Calculated properties

At the r²SCAN level, tetragonal HfWN [P4/nmm, tetragonal] shows a magnetic moment of 0.00 μ_B/atom.
At the r²SCAN level, HoIn [Pm-3m] (remark: 4f moments left out) shows a magnetic moment of 0.00 μ_B/atom.
At the r²SCAN level, rhombohedral Ta2V3Os [R-3m, rhombohedral] shows a magnetic moment of 0.00 μ_B/atom.
According to r2SCAN+rVV10, tetragonal HgGaAlSe4 [I-4, tetragonal] has a magnetic moment of 0.00 μ_B/atom.
At the PBEsol level, orthorhombic HfWB4 [Immm, orthorhombic] shows a magnetic moment of 0.00 μ_B/atom.
At the r2SCAN+rVV10 level, orthorhombic TlBi [Cmcm, orthorhombic] shows a magnetic moment of 0.00 μ_B/atom.
At the r2SCAN+rVV10 level, Sr2TaN3 [Cmc21] shows a magnetic moment of 0.00 μ_B/atom.
At the r2SCAN+rVV10 level, monoclinic MgP4 [P21/c, monoclinic] shows a magnetic moment of 0.00 μ_B/atom.
At the r2SCAN+rVV10 level, monoclinic WTeO5 [Cc, monoclinic] shows a magnetic moment of 0.00 μ_B/atom.
At the r2SCAN+rVV10 level, monoclinic Cs2BIBr6 [C2/c, monoclinic] shows a magnetic moment of 0.00 μ_B/atom.
According to PBEsol, tetragonal Na2C2O4 [I41/amd, tetragonal] has a magnetic moment of 0.00 μ_B/atom.
According to r²SCAN, Na6MgCl8 Suzuki phase has a magnetic moment of 0.00 μ_B/atom.
According to r²SCAN, V2ReTc [Fm-3m] has a magnetic moment of 0.00 μ_B/atom.
According to r²SCAN, ZrCrB4 [Cmmm] has a magnetic moment of 0.00 μ_B/atom.
According to r²SCAN, tetragonal LiCa2BC2 [P4/mbm, tetragonal] has a magnetic moment of 0.01 μ_B/atom.
At the r2SCAN+rVV10 level, triclinic Li2Si6O13 [P-1, triclinic] shows a magnetic moment of 0.00 μ_B/atom.
According to PBEsol, LiBeP [P63mc] has a magnetic moment of 0.00 μ_B/atom.
At the r2SCAN+rVV10 level, tetragonal Ag2InAlTe4 [I-4, tetragonal] shows a magnetic moment of 0.00 μ_B/atom.
According to r2SCAN+rVV10, tetragonal LiCeBr4F [I-4, tetragonal] has a magnetic moment of 0.00 μ_B/atom.
At the HSE06 level, orthorhombic TlAuSe [Cmcm, orthorhombic] shows a magnetic moment of 0.00 μ_B/atom.
According to r²SCAN, orthorhombic Sc3IrC4 [Immm, orthorhombic] has a magnetic moment of 0.00 μ_B/atom.
At the r²SCAN level, cubic LiPtBi [F-43m, cubic] shows a magnetic moment of 0.00 μ_B/atom.
According to r²SCAN, tetragonal BaNiRuP2 [I-4m2, tetragonal] (remark: the magnetic order is undecided) has a magnetic moment of 0.11 μ_B/atom.
At the r²SCAN level, C15 YRh2 shows a magnetic moment of 0.00 μ_B/atom.